Computed values

crystal  space group  case  functional  remark  result
amorphous Ga-Zn oxide (Ga:Zn = 1:5)  -  Zn atom (bonded to 4 O; 3.36 Å from the defect) at an O vacancy (charge 0; the missing O was bonded to 1 Ga and 3 Zn; nearest metals Zn at 1.5 Å, Zn at 1.6 Å, Zn at 1.6 Å, Ga at 2.6 Å and Zn at 3.2 Å)  r²SCAN  such values missed their lab check; a learned potential made the glass  C_Q (e²qQ/h) of ⁶⁷Zn 20.1 MHz; electric field gradient asymmetry parameter 0.84
dissociation of adsorbed Si3H8 into adsorbed SiH3SiH2SiH2 and H on the F-covered, Si-terminated NbSi2(10-12) surface (16.3 F nm⁻²)  -  surface cell area 1.53 nm²  harmonic transition-state theory on r2SCAN+rVV10//rev-vdW-DF2  the same calculation in rev-vdW-DF2 missed its lab check on clean surfaces' barriers; the layer has a lower arrangement that the search missed; the barrier may be far too high, as the path may not begin at the reactant's lowest pose; the surface itself rearranges; counts from the reactant's rearranged layer; the top may be too high, as its layer is in a higher form than the reactant's; may include a further rebuilding of the surface  log10 of the unblocked reaction probability per gas-surface encounter at 300 °C (no blocking by the layer) -19.0
IrO2 (iridium oxide)  P42/mnm  He interstitial migration, fast axis [001], p(He) = 1 bar, dilute-limit approximation, compound formation neglected  RPBE + harmonic transition-state theory on rescaled r2SCAN geometries and vibrations  not checked against measurements; rough, as the barrier is comparable to kT  common logarithm of the permeability coefficient in atoms per metre per second at 100 °C -16.1; common logarithm of the permeability coefficient in atoms per metre per second at 400 °C -1.9; common logarithm of the permeability coefficient in atoms per metre per second at 800 °C 4.7
quartz (O2Si)  P3221  point defect B_i, spin magnetic moments of 0 and 1 μB in charge states +3 and +2, respectively  DD-r2SCAN  one charge is never the lowest (negative U); an unsure charge correction; the carrier changes its orbital on the way; one vibration describes it poorly; from an extrapolated curve; such barriers missed their lab check, and real ones can be far lower  electron capture barrier from Marcus theory (initial charge state +3) 0.17 eV; Marcus barrier for hole capture in charge state +2 0.11 eV
O vacancy near the monoclinic-HfO2(001)/amorphous-SiO2 interface  -  2.2 Å into the amorphous SiO2 from interface 1, total charge 0, reaction: among the atoms of Si-Si + NH3, a step that breaks Si-Si and N-H and forms Hf-O, Hf-N, Hf-O, Si-O and Si-H  r2SCAN+rVV10 + transition-state theory with a kT/h prefactor  one path at one site in one model; a more direct path may be much lower; not checked against measurements  log10 of the ZPE-corrected forward rate constant in s⁻¹ at 125 °C 5.5; log10 of the ZPE-corrected forward rate constant in s⁻¹ at 400 °C 8.7; log10 of the ZPE-corrected reverse rate constant in s⁻¹ at 125 °C -24.9; log10 of the ZPE-corrected reverse rate constant in s⁻¹ at 400 °C -9.2
indium gallium oxide (amorphous, 1 In per 5 Ga)  -  O atom (bonded to 2 Ga; 3.19 Å from the defect) at interstitial H (charge -1; as a hydroxyl; nearest metals Ga at 2.3 Å, Ga at 2.5 Å, Ga at 2.6 Å, Ga at 2.7 Å and Ga at 2.7 Å)  LAK on r2SCAN geometries  such values missed their lab check; a learned potential made the glass; metals trap two of the electrons, and in HSE06 such forms are almost never as stable as charge +1; includes a lasting rearrangement of the glass  C_Q (e²qQ/h) of ¹⁷O 5.45 MHz
clean Si(100) (p(2×2), buckled dimers)  -  one impact of a neutral 25 eV Br atom, incidence along the surface normal, lateral distance 1.79 Å to an Si at the top and 0.84 Å to an Si 1.4 Å below the top, slab temperature 0 K, at peak projectile force  RPBE on r2SCAN geometries  not checked against measurements; one trajectory, not a mean  potential energy with respect to the substrate at rest and the projectile at infinite separation 2.17 eV
ZrSi2 (zirconium silicide)  Cmcm  point defect Hf_Si, most favorable crystallographically distinct site, rich conditions limited only by the pure elements or spontaneous vacancies, no other intermetallics or compounds included  PBEsol on r2SCAN geometries  not checked against measurements  solution energy of Hf under Zr-rich conditions, relative to bulk Hf 0.26 eV; solution energy of Hf under Si-rich conditions, relative to bulk Hf 1.40 eV
clean (110) surface of GaAs strained in-plane by +3.0%  -  reaction AsH3(g) → AsH2* + H* (dissociative adsorption; AsH2 goes to the Ga atom and H to the As atom) at two bonded surface atoms (bare Ga and bare As), 1.44 nm² surface cell  transition-state theory on r2SCAN+rVV10  this method missed its lab check on barriers  base-10 logarithm of the per-site rate (s⁻¹, per free site) of barrier crossing from the gas at 1 Torr and 400 °C -0.9; base-10 logarithm of the per-site rate (s⁻¹, per free site) of barrier crossing from the gas at 1 Torr and 550 °C -0.2; base-10 logarithm of the per-site rate (s⁻¹, per free site) of barrier crossing from the gas at 1 Torr and 700 °C 0.3; log10 of the rate coefficient in s⁻¹ for crossing the barrier out of the adsorbed state at 400 °C 4.6; log10 of the rate coefficient in s⁻¹ for crossing the barrier out of the adsorbed state at 550 °C 6.0; log10 of the rate coefficient in s⁻¹ for crossing the barrier out of the adsorbed state at 700 °C 7.0
hydroxylated α-Al2O3(0001) slab carrying 15.3 bridging OH groups per square nanometre  -  reaction O-H* + Ge(OEt)4 → O-Ge(OEt)3* + EtOH (first ligand exchange), 1.37 nm² supercell  transition-state theory on rev-vdW-DF2//r2SCAN+rVV10  r2SCAN+rVV10 missed its lab check on barriers; the products lie above the transition state  common logarithm of the rate coefficient in s⁻¹ for reaction from the adsorbed state at T = 100 °C 10.3; common logarithm of the rate coefficient in s⁻¹ for reaction from the adsorbed state at T = 200 °C 10.8; common logarithm of the rate coefficient in s⁻¹ for reaction from the adsorbed state at T = 300 °C 11.1; common logarithm of the rate coefficient in s⁻¹ for reaction from the adsorbed state at T = 400 °C 11.4
cubic SrTiO3 (Pm-3m) with H on 4.17% of the O sites (2.1×10²¹ cm⁻³)  -  periodic array of neutral dopants, at the undoped r2SCAN lattice, no spin-orbit coupling  r²SCAN  not checked against measurements  root-mean-square matrix element for electron scattering by dopants, multiplied by the cell volume, at wavevector transfer 0.80 Å⁻¹ and 0.09 eV from the band edge 5 eV Å³
Ge–Si bond oxidation in GeH(OH)2-SiH3 (SiGe model cluster) by aqueous ClO⁻  -  multistep oxidation in 1 M etchant with 3 extra explicit solvent waters  B3LYP-D4/C-PCM  this method missed its lab check; only the oxidant's O transfer was searched, and its Cl transfer may be much faster; ωB97M-V's barriers for Ge and SiGe are far above those from measured etch rates  G(top) − G(bottom) at 25 °C for the two points that set the ωB97M-V barrier 38.7 kJ mol⁻¹
MgO  Fm-3m  B on Mg's site next to Ti on Mg's site, charge +3, Cs symmetry, local vibrational mode: the 2nd highest of 4  HSE06 at r2SCAN's lattice  its lab check passed, but had no case like this  harmonic wavenumber 1179 cm^-1
gas-phase ligand-exchange reaction ReF6 + Zn(C2H5)2 → Re(C2H5)F5 + Zn(C2H5)F  -  -  ωB97X-D3(BJ)  -  d(Re-F) for the reacting bond of reactant 1 1.82 Å; Mayer's bond order for the reacting rhenium-fluorine bond in the first-listed reactant 1.07; Re Hirshfeld charge (first reactant) 0.92 e; r(Zn-C) for the reacting bond of reactant 2 1.96 Å; Mayer bond order (MBO) of the reactive Zn–C bond in the second reactant 0.97; net atomic charge of Zn in the second reactant from Hirshfeld analysis 0.48 e
interstitial H in amorphous In-Sn-Zn oxide (In:Sn:Zn = 3:1:2)  -  145-atom sample no. 5, Fermi level at the conduction band minimum, against ½H2  DD-PBE0  a learned potential made the glass; the activation energy is too high, to judge by measurements on In-Ga-Zn oxides  ΔEf(min) + ΔEm(long-range) for charge state +1 0.06 eV
Ni2Si (nickel silicide)  Pnma  point defect Ru_Ni, most favorable crystallographically distinct site, rich conditions limited only by the pure elements or spontaneous vacancies, no other intermetallics or compounds included  r²SCAN  not checked against measurements  solution energy of Ru under Ni-rich conditions, relative to bulk Ru 0.07 eV; solution energy of Ru under Si-rich conditions, relative to bulk Ru -0.72 eV
threefold-coordinated Ge atom with one dangling bond and three Ge neighbours, near the interface between HfO2 and Ge(001)  -  0.7 Å into the Ge from interface 2, the lower (001) face of Ge against HfO2, total charge 0, reaction: Ge• + H2 → Ge-H + H  r2SCAN+rVV10  one path at one site in one model; an end point may not be fully relaxed; not checked against measurements  reaction energy for infinitely separated reactants and products 1.49 eV
gallium zinc oxide (amorphous, 1 Ga per 2 Zn)  -  Ga atom (bonded to 4 O; 2.12 Å from the defect) at an O vacancy with one H 4.0 Å away (charge -1; as H on metal; the missing O was bonded to 1 Ga and 2 Zn; the metals nearest to the vacant site are Zn at 1.4 Å, Zn at 1.7 Å, Ga at 2.1 Å, Ga at 3.1 Å and Zn at 3.2 Å)  r²SCAN  such values missed their lab check; a learned potential made the glass; metals trap two of the electrons, and in HSE06 such forms are almost never as stable as charge +1  gallium-71 quadrupolar coupling C_Q 35.7 MHz; electric field gradient asymmetry parameter 0.43
HfB2 (hafnium boride)  P6/mmm  AlB2-type, uniaxial tension along [2-1-10], other stress components relaxed  r²SCAN  past the first instability in r2SCAN  true stress in tension at 12.5% strain 49.8 GPa; true stress in tension at 15% strain 55.0 GPa; true stress in tension at 17.5% strain 58.8 GPa; true stress in tension at 20% strain 61.4 GPa; true stress in tension at 22.5% strain 62.7 GPa; true stress in tension at 25% strain 63.1 GPa
MoP (molybdenum phosphide)  P-6m2  vacancy-assisted Bi migration, substituting for P, as a complex with a vacant P site  r²SCAN  -  QB(Bi, TS) from Bader charge analysis -0.13 e; m_Bi at the TS 0 Bohr magnetons; defect relaxation volume in the saddle-point configuration 11.5 Å3; d_min(Bi-Mo) at the TS 2.50 Å; d_min(Bi-P) at the TS 2.58 Å
4H-SiC(0001):OH, with a 1:1 ratio of OH to top-layer Si atoms  -  ordered monolayer of the aminosilane C16H34F3NSi (O-H* + R-SiMe2(NMe2) → O-SiMe2R* + HNMe2, R = 12,12,12-trifluorododecyl), Γ = 3.05 molecules nm⁻², 1/cell  rev-vdW-DF2  this kind of calculation missed its lab check; on the hexagonally stacked one of this polytype's two terraces; such changes were mostly too negative; the uncoated slab has two close forms, which differ in work function; the reference surface relaxed to a lower form  work function change upon coating (vacuum level shift, no band bending) 1.12 eV
V  Im-3m  cleavage on the (100) plane, cut between atomic planes 1.49 Å apart  r²SCAN  not checked against measurements; r2SCAN probably overstates the clean faces' magnetism  ideal work of separation to form two surfaces relaxed with (1×1) periodicity 5.09 J/m²; rigid W_sep (both faces together, unrelaxed) 5.24 J/m²; maximum traction under rigid separation 26.4 GPa; critical opening δc at peak cohesive stress 0.8 Å; unrelaxed cleavage energy per broken bond 0.49 eV
a-HfO2 and a-SiO2 between two TiN(001) electrodes (+1.7 O/nm²)  -  Si atom (bonded to 3 O at 1.61 to 1.67 Å and 1 Si at 2.41 Å; 1.5 Å from the defect's centre; 4.2 Å into the amorphous SiO2 from the electrode's outer plane) at an O vacancy (4.1 Å into the amorphous SiO2 from the electrode's outer plane) in a stack  r²SCAN  one small model of the interface; the stack has a lower, rebuilt form  ground-state Bader charge of Si 2.54 e; screening charge (electrons gained) on the core-hole atom in bands within roughly 1 eV of EF 0.06
amorphous HfO2 with 6.7 F atoms/nm²  -  surface F atom (bonded to Hf; 1.8 Å below the adsorbate-free surface's top heavy atom) beside intact adsorbed ZnEt2, coverage = 0.84/nm2  r2SCAN on r2SCAN+rVV10 geometries  one small patch, and a learned potential made the glass; the surface is metastable, as it has a lower form; a bond of the surface opens  ground-state Bader charge of F -0.75 e; net Bader charge of the core-ionized fluorine atom, core-hole charge included -0.01 e